DFT results

compound; case; functional; remark; result
(0001) face of ruthenium with 25% of its hcp hollows filled by oxygen in a 2×2 superstructure; "surface Ru atom (bonded to O and 9 Ru, and to F of the adsorbate; 1.1 Å below the adsorbate-free surface's top heavy atom; one of 2 alike) beside reacted hexafluorobutadiene (split into F (on Ru) and C4F5 (on O and Ru)), surface coverage 0.99 nm⁻²"; PBEsol ΔSCF on r2SCAN+rVV10 geometries; "its lab check passed, but had no case like this; other products may be lower"; "ruthenium 3d5/2 electron binding energy below the Fermi level after calibration against a single experimental peak 280.22 eV; Ru 3d5/2 chemical shift referenced to the substrate's own Ru 3d5/2 line 0.23 eV"
pristine RuAl(110); "surface Ru atom (bonded to 6 Al and 4 Ru, and to W of the adsorbate; 0.4 Å below the adsorbate-free surface's top heavy atom) beside intact adsorbed WF6, surface coverage 1.00 nm⁻²"; r2SCAN ΔSCF on r2SCAN+rVV10 geometries; "its lab check passed, but had no case like this; partly dissociated, with a bond stretched by over 18%; its calibration, in a metal, may not carry over; at best metastable, as a reacted form is lower"; ruthenium 3d5/2 electron binding energy below the Fermi level after calibration against a single experimental peak 279.17 eV